Calculated properties

Compound  Case  Functional  Remark  Result
CHC* on the N-terminated ε-TaN(10-11) surface  -  optB88-vdW//rev-vdW-DF2  the same calculation in rev-vdW-DF2 missed its lab check  formation energy referenced to gas-phase CH₄ and H₂ 1.85 eV
a-InGaZnO₄ model prepared by cooling at 3 K/ps  In atom (neighbours O at 2.07, 2.15, 2.16, 2.24 and 2.38 Å; nearest metal Zn at 3.00 Å; 4.3 Å from the defect) at an O vacancy (charge +1; the missing O was bonded to 3 In and 1 Zn; nearest metals In at 2.1 Å, Zn at 2.2 Å, In at 2.6 Å, In at 3.1 Å and In at 3.3 Å)  LAK on r²SCAN geometries  not checked against measurements; a learned potential made the glass; it may ionize in a larger cell; the isotropic part lacks core polarization; this form is never the stable one in HSE06  isotropic hyperfine constant A_iso of ¹¹⁵In 213 MHz; ¹¹⁵In A-tensor principal value (smallest by absolute value) 212 MHz; middle eigenvalue of the In-115 hyperfine matrix (ordered by magnitude) 213 MHz; principal hyperfine parameter Aii of ¹¹⁵In (largest in magnitude) 215 MHz
a-In–Ga–Zn–O with cation ratio In:Ga:Zn = 1:1:4  Ga atom (with a share of the trapped electrons; neighbours O at 1.83, 1.90 and 1.95 Å; nearest metal Zn at 2.44 Å; 2.75 Å from the defect) at an O vacancy holding one H (charge -1; as H on metal; the missing O was bonded to 2 Ga and 1 Zn; nearest metals Ga at 1.8 Å, Zn at 1.9 Å, Ga at 2.7 Å, Ga at 3.1 Å and Ga at 3.4 Å)  LAK ΔSCF on r²SCAN geometries  not checked against measurements; a learned potential made the glass; it may ionize in a larger cell; metals trap two of the electrons, and in HSE06 such forms are almost never as stable as charge +1; without the cell's charged background, about 0.2 eV higher per unit of positive charge  Ga 2p binding energy relative to the average for gallium in the defect-free film -1.09 eV
Pbcn Hf₀.₅Zr₀.₅O₂ (100) slab in vacuum (6 cation layers)  indexing cell: 4.9 × 5.7 × 5.2 Å, cation order: alternating Hf/Zr planes, biaxial strain: -1.5%, adsorbates: none  r²SCAN+rVV10  not checked against measurements; it may have no barrier to the lower form; only metastable; the k-mesh can miss a band edge  depth of the valence band maximum below the higher of the two surface vacuum levels 7.71 eV; E_vac − E_VBM at the surface with the lower E_vac 7.27 eV; depth of the conduction band minimum below the higher of the two surface vacuum levels 3.63 eV; χ (surface with lower E_vac) 3.19 eV; calculated Eg (counting any surface states) 4.08 eV